| crystal | space group | theory | formation energy per atom [eV/atom] |
|---|---|---|---|
| LaYRu6Sn4 | P6/mmm | PET-OMat-S (machine-learned potential) | -0.13 |